r²SCAN+rVV10 run on Mn2CoAl (F-43m), Si substituting for Al, 1 in 8 finished: total spin moment ms of the cell = 65 μ_B, maximum atom-resolved spin moment = 3.694 μ_B
HISS run on BeGeN2 (No. 33), (100)-oriented surface, 7.7-Å-thick slab (remark: doubtful: it includes the strain energy of another functional's geometry) finished: E_surf = 2.27 J/m²
MACE-MPA-0 (machine-learned potential) run on MnP3Pt7Sr2 (No. 22), Sb_P center (4-fold site), substitution level 1/6 finished: substitution energy = 1.01 eV
HSE06 run on AuSn2Sb (R3m), (11-20) surface, 4.1 Å film finished: work function φ = 4.77 eV
GGA-PBEsol run on BaBr3Rb (No. 59), (100)-oriented surface, 4.9-Å-thick slab finished: electron affinity = 2.24 eV
HSE06 run on Sn2Ge2RuP4 (P1) finished: calculated VBM–CBM gap = 1.41 eV
GGA-PBEsol run on Ni5V (No. 12), (110)-oriented surface, 6.3-Å-thick slab finished: DOS within ~0.2 eV of EF = 1.147 states/eV per atom
r²SCAN+SOC run on TaNb8 (I4/mmm), (100) surface, 14.7 Å film finished: work function φ = 3.56 eV
PBEsol+SOC run on SrFeCoSi2 (I-4m2), (100) surface, 5.9 Å film finished: work function φ = 3.75 eV
GGA-PBEsol run on ordered K0.5Na0.5RuO3 (No. 15), (001)-oriented surface, 3.4-Å-thick slab (remark: not the ground state) finished: maximum atom-resolved spin moment = 0.000 μ_B
r²SCAN+SOC run on In5N2AsSb2 (Cm) finished: DOS within ~0.2 eV of EF = 0.107 states/eV per atom
HSE06 run on RhSn2 (I4/mcm) finished: DOS within ~0.4 eV of EF = 0.324 states/eV per atom
r²SCAN run on ZrTiMn4, (10-10) film, about 12 Å thick, with Fe for the outermost Mn (remark: doubtful) finished: DOS within ~0.2 eV of EF = 0.990 states/eV per atom, spin polarization around the Fermi energy = -6.86 %, maximum atom-resolved spin moment = 2.980 μ_B
HISS run on ordered GaP0.2As0.6Sb0.2 (No. 160), (11-20)-oriented surface, 8.1-Å-thick slab (remark: doubtful: it includes the strain energy of another functional's geometry) finished: E_surf = 0.68 J/m²
PET-MAD-S 1.6 (machine-learned potential) run on Ba3Sr4 (No. 139) (remark: without LO-TO splitting) finished: highest optical phonon frequency at Γ = 95 cm^-1
PET-OMat-S+D3(BJ) (machine-learned potential) run on N2SSeTeY4 (No. 8) finished: ΘD (elastic) = 301.5 K